Computed values

r2SCAN predicts that La3Co3Zn [Cmcm] has a nearest neighbours (Co–Co) of 2.33 Å, a nearest neighbours (Co–Zn) of 2.53 Å and a nearest neighbours (La–Co) of 2.91 Å. r2SCAN predicts that Na2CdSnO4 [P2/m] has a nearest neighbours (Sn–O) of 2.05 Å, a nearest neighbours (Cd–O) of 2.29 Å and a nearest neighbours (Na–O) of 2.36 Å. r2SCAN gives BaCaPd2Zn2 [P-3m1] a nearest neighbours (Pd–Zn) of 2.56 Å, a nearest neighbours (Ca–Zn) of 3.09 Å and a nearest neighbours (Ba–Pd) of 3.51 Å. r2SCAN predicts that Ba6RhAu2Zn [R3] has a nearest neighbours (Au–Zn) of 2.61 Å, a nearest neighbours (Rh–Au) of 3.01 Å and a nearest neighbours (Ba–Rh) of 3.02 Å.